{"formula": "HfO2/SiO2 on Si(110)", "case": "Si atom (bonded to 3 Si at 2.31 to 2.33 Å; 0.0 Å from the defect's centre; 0.6 Å into the Si from the Si/SiO2 interface at the channel's lower face) at a Si dangling bond (backed by three Si, a centre of the Pb family) (charge -1; 0.6 Å into the Si from the Si/SiO2 interface at the channel's lower face) in a stack", "xc": "r²SCAN ΔSCF on HSE06 geometries", "remark": "atoms' shifts narrowly missed their lab check; one small model of the interface; the frozen core made Si's shifts 12% too large in test molecules", "core-level Si 2p binding-energy shift (relative to the mean line inside the Si without the defect) [eV]": -1.69}
{"formula": "NH* + O* → OH* + N* on Ru(10-15)", "xc": "harmonic transition-state theory on optB88-vdW//rev-vdW-DF2", "remark": "the same calculation in rev-vdW-DF2 missed its lab check on barriers", "log10 of the forward rate constant in s⁻¹ (200 °C, per site at unit coverages)": 5.9, "log10 of the forward rate constant in s⁻¹ (300 °C, per site at unit coverages)": 7.1, "log10 of the forward rate constant in s⁻¹ (400 °C, per site at unit coverages)": 8.0, "log10 of the backward rate constant in s⁻¹ (300 °C, per site at unit coverages)": 7.7}
{"formula": "splitting of chemisorbed CHNH into adsorbed HCN and a hydrogen adatom on Si-terminated MoSi2(112) with the tetragonal structure", "xc": "harmonic transition-state theory on RPBE//rev-vdW-DF2", "log10 of the forward rate constant in s⁻¹ (200 °C)": 4.7, "log10 of the forward rate constant in s⁻¹ (300 °C)": 6.2, "log10 of the forward rate constant in s⁻¹ (400 °C)": 7.3}
{"formula": "fragmentation of gaseous Si2H5(NiPr2) into NiPr2 and Si2H5⁻ upon electron capture", "case": "parent molecule: (diisopropylamino)disilane", "xc": "B2GP-PLYP-D3(BJ)//ωB97X-D3(BJ)", "remark": "not checked against measurements", "thermochemical threshold energy at 0 K [eV]": 1.94}
{"formula": "gaseous CoCl2(OH)⁻", "case": "quartet, anion of: dichloro(hydroxo)cobalt", "xc": "ωB97X-D3(BJ)", "Co-Cl distance (center to ligand) [Å]": 2.250, "Co-O distance [Å]": 1.846, "Cl-Co-Cl angle [degrees]": 119, "smallest Cl-Co-O angle [degrees]": 119, "largest Cl-Co-O angle [degrees]": 122}
{"formula": "gas-phase formation of Sn(SiH3)Cl and SiH3Cl from SnCl2 and Si2H6 by silylation", "xc": "transition-state theory with Eckart tunneling on ωB97M-V//ωB97X-D3(BJ)", "remark": "not checked against measurements", "log10 of the reaction probability per collision (100 °C, high-pressure limit)": -21.6, "log10 of the reaction probability per collision (200 °C, high-pressure limit)": -18.1, "log10 of the reaction probability per collision (300 °C, high-pressure limit)": -15.8, "log10 of the reaction probability per collision (400 °C, high-pressure limit)": -14.2}
{"formula": "the gas-phase reaction TeCl(NEt2) → TeCl + NEt2", "xc": "ωB97M-V//PBE0-D3(BJ)", "remark": "not checked against measurements; spin-orbit coupling is treated only roughly", "bond dissociation enthalpy at 298 K [kJ/mol]": 185.3, "Gibbs energy of reaction at 298 K and 1 bar [kJ/mol]": 135, "Gibbs energy of reaction at 500 K and 1 bar [kJ/mol]": 101, "Gibbs energy of reaction at 700 K and 1 bar [kJ/mol]": 66}
{"formula": "O_i in a-In2O3", "case": "site where the 0 charge state forms a peroxide anion, one O coordinated to three In at 2.21, 2.45 and 2.57 Å, the other to two In at 2.18 and 2.23 Å", "xc": "HSE06 (relaxed in HSE06)", "remark": "a learned potential made the glass; not checked against measurements, and a related check on crystals missed; the RPA puts such levels lower in energy; one site in one model; the glass itself moved as HSE06 relaxed it", "transition level below conduction band (0/-2) [eV]": 0.48}
{"formula": "an isolated pair of neutral He and V atoms", "case": "lowest electronic state found", "xc": "scalar-relativistic r²SCAN", "highest occupied orbital energy (2 Å apart) [eV]": -2.80, "highest occupied orbital energy (2.2 Å apart) [eV]": -2.80, "highest occupied orbital energy (2.4 Å apart) [eV]": -2.80}
{"formula": "O vacancy in the vicinity of the a-InGaZnO4/a-SiO2 interface", "case": "a-InGaZnO4 side, 5.3 Å from interface 2, local coordination 2 In + 2 Zn", "xc": "r²SCAN", "remark": "one site in one model; one charge is only metastable; the glass itself may hold the carrier; not converged with the cell's size; a lower structure may be missing; the same calculation in HSE06 missed its lab check", "transition level above valence band of amorphous InGaZnO4 (+2/0) [eV]": 2.19}
{"formula": "Ta(N(CH3)2)(NH2) adsorbed on N-terminated ε-TaN(10-11)", "xc": "rev-vdW-DF2", "net Bader charge on the adsorbate [e]": -0.22, "work function change on adsorption (one adsorbate per 1.12 nm²) [eV]": -1.07, "highest harmonic wavenumber of the adsorbate [cm-1]": 3424}
{"formula": "gaseous Cu(O2CH)", "case": "name: (formato)copper", "xc": "ωB97M-V without VV10//ωB97X-D3(BJ)", "dipole moment [D]": 3.08}